We ran LAK on Ag replacing Mn in manganese diboride (P6/mmm, no. 191) (substituted fraction x = 1/8) and found that its DOS near EF (about ±0.4 eV) is 0.191 states/eV per atom, its electron spin polarization in an energy window around EF is 37.58 %, its total magnetization of the cell is 4.033 μ_B and its maximum local spin moment is 3.233 μ_B. We ran GGA-PBE on a neutral Ir-on-Mo antisite (next to 4 Cu and 8 Mo) in CuIrMo₆ (P4/mmm, no. 123) (simulation box of 32 atoms) and found that its DOS near EF (about ±0.4 eV) is 0.848 states/eV per atom. When AgPt (P4/mmm, no. 123) is calculated with rev-vdW-DF2 (remark: doubtful), the DOS near EF (about ±0.4 eV) is 0.670 states/eV per atom. When Co₂CrO₆Pd₃ (C2/m, no. 12) is calculated with DFT-LDA, the DOS near EF (about ±0.4 eV) is 0.442 states/eV per atom, the electron spin polarization in an energy window around EF is 14.84 % and the maximum local spin moment is 2.425 μ_B. We ran LAK on a neutral vacant Zr site in CHf₂N₂Zr (P3̄m1, no. 164) (simulation box of 24 atoms) and found that its DOS near EF (about ±0.4 eV) is 0.164 states/eV per atom. When YTiSi (P4/nmm) is calculated with WC, the DOS near EF (about ±0.4 eV) is 1.077 states/eV per atom. We ran r²SCAN on ordered Hf₀.₅Ti₀.₅VO₄ (P1, no. 1) and found that its DOS near EF (about ±0.4 eV) is 0.258 states/eV per atom, its electron spin polarization in an energy window around EF is 99.82 % and its maximum local spin moment is 0.810 μ_B. We ran r²SCAN on N substituting for C (site 1 of 3) in Ge2Si3C3Sn2 (P3m1) (1 in 9) and found that its DOS near EF (about ±0.4 eV) is 0.127 states/eV per atom. We ran PBEsol+SOC on a sheet of In2AsBi (remark: doubtful: the average over energy may be far from the value at the Fermi level itself, and can even change the other way) and found that its DOS near EF (about ±0.4 eV) is 0.271 states/eV per atom. We ran r²SCAN on Ag replacing Mo in MoNbW (P3m1, no. 156) (11.1% Ag doping) and found that its DOS near EF (about ±0.4 eV) is 0.603 states/eV per atom. We ran GGA-PBE on a neutral Cu interstitial defect in CGe₂Si₃ (P3m1, no. 156) (simulation box of 24 atoms) and found that its DOS near EF (about ±0.4 eV) is 0.167 states/eV per atom. When a neutral B interstitial defect in face-centered cubic lithium (simulation box of 36 atoms) is calculated with PW91, the DOS near EF (about ±0.4 eV) is 0.462 states/eV per atom.